First-principles data

We ran HSE06+D3(BJ) on an O vacancy with 2 La in place of 2 Hf beside it near the interface of amorphous HfO2 on monolayer WS2 (1.1 Å into the amorphous HfO2 from interface 1) (remark: one site in one model; one charge is only metastable; a nearby site is lower; a lower state of another sort isn't counted; this method missed its lab check) and found that its defect level (+1/0) above the valence band edge of monolayer WS₂ is -0.54 eV.